* YScO3 in R-3, (0001) surface, ending in Y over 3 O: r²SCAN surface energy 1.60 J/m²
* Ca3Sb4Sr2 in P2_1/c, (100) facet, terminated by Sb over Sr: r2SCAN+rVV10 surface energy 0.73 J/m²
* AlFeGa4 in I4/mcm, (101) facet, terminated by a half layer of Ga2Al over Ga: r²SCAN surface energy 1.11 J/m²
* LiFe2F6 in P42nm, (100) surface, ending in 3 F over LiFe2: r2SCAN+U surface energy 0.70 J/m²